Simulation summary

formula & symmetry & case & functional & remark & result \\
\hline
rhombohedral Br1 F2 Rb1 & R3̄m & (0001) plane strained biaxially by -2.25% & r2SCAN & - & lattice constant a 4.513 Å; lattice constant c 18.11 Å; density 3.173 g/cm³; mean distance to the nearest neighbour 2.185 Å; shortest distance from Rb to its first shell of neighbours 2.805 Å; longest distance from Rb to its first shell of neighbours 2.805 Å \\
MgCuO2 & Cmme & - & HSE06 & - & calculated band gap 0.00 eV \\
tetragonal Ag1 F1 Se1 Sn1 & P4/nmm & - & LDA & doubtful & mean electron effective mass 0.62 electron masses \\
Na4KI5 & Immm & - & PET-OMat-S (machine-learned potential) & - & bulk modulus 14 GPa \\